Calculated properties

| Compound | Symmetry | System | Functional | Remark | Result |
|---|---|---|---|---|---|
| zinc-blende InP | F-43m | phosphorus-vacancy-assisted migration of phosphorus-site nitrogen, path: the lowest for long-range travel, charge +1 | r2SCAN | a rival form or path lies close; this method missed its lab check | pressure derivative of the migration barrier, dE_m/dP 10.0 Å3; strain derivative of the migration barrier for biaxial strain in the (001) plane (tensile positive), minimum over orientations -57 meV/%; dE_m/dε for in-plane biaxial strain, (001) plane (ε > 0 in tension, max. over orientations) -3 meV/%; minimum strain derivative of the migration barrier over orientations, uniaxial stress along [110] (tensile strain positive) -103 meV/%; largest (most positive) strain coefficient of the migration energy among orientations, under uniaxial tension along [110] 47 meV/% |
| vacancy-compensated Ca-doped Pca2₁ Hf0.5Zr0.5O2, Ca on 3.12% of cation sites and vacancies on 1.56% of O sites | - | (111) film, -1% biaxial strain, Zr16Hf15CaO63 SQS cell, homogeneous polarization switching via Pbcm with O crossing the cation planes | r2SCAN+rVV10 | this method missed its lab check; real films switch at far lower fields | homogeneous-switching coercive field from the path's steepest slope, forward 15.9 MV/cm; intrinsic coercive field for backward switching, from the steepest slope of the energy path 16.3 MV/cm |
| β-Si3N4(0001) with 6.0 × 10¹⁴ NH2/cm² and 6.0 × 10¹⁴ NH/cm² | - | etch step (*N)2SiF2 + COF2(g) → (*N)SiF3 + *N(COF) (COF2 breaking the Si-N back bond; once the site has reacted with 1 HF; the site also has a dative bond to *NH2), computational cell spanning 1.50 nm² in the surface plane | HSE06-D3(BJ)//r2SCAN+rVV10 | not checked against measurements; other bonds change too | net energy change from non-interacting reactants to product at the preferred site among those tested -0.64 eV |
| gas-phase dissociation Ru(C6H6)(cod) → Ru(cod) + C6H6 | - | cod: 1,5-cyclooctadiene | r2SCAN-D4//ωB97X-D3(BJ) | not checked against measurements | 0 K bond dissociation energy 2.45 eV |
| H⁺-consuming complexation of aqueous [TaO(OH)3(H2O)2] by HCO3⁻ yielding [Ta(HCO3)(OH)4(H2O)] and H2O | - | ligand, in any protonation state: carbonate | LC-ωPBE-D3(BJ)/SMD//B3LYP-D4 with no outer waters and a literature proton hydration energy | not checked against measurements, and ωB97M-V/SMD's mean absolute error on binding constants is 8.1 log units | log10(Keq) at T = 25 °C 9.8 |
| Si dangling bond bonded to two Si atoms and one Ge atom near the SiO2/strained Si0.5Ge0.5(001) interface, Si0.5Ge0.5 at the in-plane lattice constant of Si | - | 0.8 Å into the Si0.5Ge0.5 from interface 2, total charge 0, reaction: Si• + H2O → Si-OH + H | r2SCAN + transition-state theory with a kT/h prefactor | one path at one site in one model; the released atom ends up bonded, not free; not checked against measurements | log10(k_forward [s⁻¹]), ZPE included, at 125 °C 2.6; log10(k_forward [s⁻¹]), ZPE included, at 400 °C 7.1; log10 kr (s⁻¹, ZPE-corrected, T = 125 °C) -6.6; log10 kr (s⁻¹, ZPE-corrected, T = 400 °C) 1.6 |
| perovskite-type BaTiO3 in which calcium replaces 5 of the barium atoms in 8 formula units | - | orthorhombic Pmm2, single special quasirandom structure, stress-free, pseudocubic axes a ≤ b ≤ c | PBEsol | not checked against measurements; the perovskite cell's tilts and polarity may come from its cation order | ⟨B–X–B⟩ angle (B = octahedral cation, X = bridging anion) 162.5 deg |
| fluorinated wurtzite ZnO(0001), with 5.6 bridging F per nm² | - | surface Zn atom (bonded to 3 O and 2 F; 1.1 Å below the surface's top heavy atom; one of 6 alike) | r2SCAN on r2SCAN+rVV10 geometries | the slab has an unscreened polarization field | ground-state partial charge on Zn from Bader analysis 1.36 e; Zn Bader charge (core-hole state, incl. hole charge) 1.94 e |
| coincidence interface of NiAl(110) with Ru(0001) | - | heterointerface cell of 8:15 surface cells at 30°, Ru lattice strained to fit by -0.2% and -2.2% | r2SCAN | this method missed its lab check; an idealized interface | work of adhesion (W_adh) 3.70 J m⁻² |
| threefold-coordinated Si atom (C_3≡Si•) near the interface of SiO2 on polar 4H-SiC faces | - | 0.8 Å into the 4H-SiC from interface 1, the Si face, (0001), of 4H-SiC against SiO2, total charge 0, reaction: Si• + HCl → Si-Cl + H | r2SCAN + harmonic transition-state theory | one path at one site in one model; the released atom ends up bonded, not free; the reactants have a lower arrangement; only H's modes are counted, with one too many at the saddle; no tunnelling; not checked against measurements | forward H/D kinetic isotope effect at 125 °C 2.5; forward H/D kinetic isotope effect at 400 °C 1.5 |
| Mn at the coincidence interface of Mo(110) with O-terminated α-quartz SiO2(0001) | - | substituting on the most compressed Mo site, one solute atom per 1.19 nm², matched at 17:6 surface cells, rotated by 4.7°, SiO2 strained by -0.9% and -4.3% | r2SCAN | not checked against measurements; an idealized interface, with no sites tried inside the SiO2; the partner has distorted | energy change on moving the solute from a substitutional site in bulk Mo to the segregation site -0.43 eV |
| Th3P4-type La3Te4 | - | r2SCAN-relaxed structure | LAK | without dispersion, so weakly bound layers or chains may lie too far apart | vF (Fermi-surface average) 2.61 ×10⁵ m/s |